Computed values

| compound | space group | system | functional | remark | result |
|---|---|---|---|---|---|
| indium aluminum nitride (InAl7N8) | Cm | silicon at an interstitial site, chemically ordered alloy | r2SCAN | this charge state isn't settled | Bader charge of the Si atom in charge state 0 -0.05 e |
| a-SiO2 with 1.4 free OH/nm² | - | top Si atom (originally bonded to 4 O) carrying 4 HCOO (the surface has 4 H on its O atoms), lateral cell area of 1.45 nm² | r²SCAN+rVV10 | a state may be metastable; another bridge of the slab opens too; one patch of a glass that a learned potential made; the site is in a strained three-membered ring; the surface is metastable, as it has a lower form | Si Bader charge 3.36 e; sum of the Bader charges of the ligands -3.41 e; distance the Si atom is displaced outwards 1.30 Å; shortest Si–surface bond length 1.73 Å; remaining back-bond count of the Si atom to the surface 1 |
| 3R-MoS2 | R3m | interstitial Si | r²SCAN+rVV10 | - | Bader charge of the Si atom in charge state +2 1.52 e; Bader charge of the Si atom in charge state 0 1.50 e |